DFT results

According to rev-vdW-DF2, Al(N(CH3)2)F2* → Al(N(CH3)2)F* + F* on the Al-terminated Ni2Al3(10-11) surface has a r(Al···F) of the scissile bond in the transition structure of 3.19 Å, an imaginary frequency of the transition state (magnitude, rigid slab) of 42 1/cm, a Q_ads^TS (Bader, net) of -1.60 e and a zero-point vibrational energy correction to the forward reaction barrier of -0.02 eV.